First-principles data

DFT-PBEsol gives a (100) slab of HfZrSe4 (No. 119) (7.9-Å-thick slab) a VBM depth below vacuum of 5.4 eV.
MACE-MPA-0 (machine-learned potential) gives BaZrGe2 (No. 31) an atomic volume of 25 A^3/atom.